Computed values

We ran r²SCAN on SrMgVN3 in Cc and found that its enthalpy of formation is -1.22 eV per atom.
When AgScHf2O6 in C2/m is calculated with r²SCAN, the enthalpy of formation is -3.09 eV per atom.
We ran BEEF-vdW on ThNiSi2 in Cmcm and found that its enthalpy of formation is -0.83 eV per atom.
We ran r²SCAN on Th2Fe11Co6 in R-3m and found that its enthalpy of formation is -0.06 eV per atom.
When Cs3NbIn2Sn3 in Cmcm is calculated with r²SCAN, the enthalpy of formation is -0.19 eV per atom.
We ran r²SCAN on LiMo2SbO8 in C2/c and found that its enthalpy of formation is -2.02 eV per atom.
We ran r2SCAN+rVV10 on Tb2O2Te in I4/mmm and found that its enthalpy of formation is -3.34 eV per atom.
When ScFe2Co in R-3m is calculated with r²SCAN, the enthalpy of formation is -0.17 eV per atom.
When AgRhSe2 in R3m is calculated with r2SCAN+rVV10, the enthalpy of formation is -0.33 eV per atom.
When Ca4MnO5 in P2/m is calculated with r2SCAN+U, the enthalpy of formation is -3.00 eV per atom.
When Tm2AlO4Br in Cmcm is calculated with PBE, the enthalpy of formation is -3.10 eV per atom.
We ran r²SCAN on FePdO4 in Cmmm and found that its enthalpy of formation is -0.90 eV per atom.
We ran r²SCAN on PtRh2O4 in P2/m and found that its enthalpy of formation is -0.68 eV per atom.
When LaAgAl in Pnma is calculated with r²SCAN, the enthalpy of formation is -0.40 eV per atom.
When Co3OF5 in Cm is calculated with r²SCAN, the enthalpy of formation is -2.02 eV per atom.
When Nd4Ni5Ga3 in Pm is calculated with PBE, the enthalpy of formation is -0.47 eV per atom.